Calculated properties

Crystal & Functional & Lattice parameter a [Å] & Density [g/cm^3] & Average nearest-neighbor distance ⟨d_NN⟩ [Å] & measured \\
\hline
Al & PBE & 4.042 & 2.713 & 2.858 & a = 4.05 Å (fcc, 298 K, X-ray diffraction), density 2.7 g/cm³ (cubic, 293 K) \\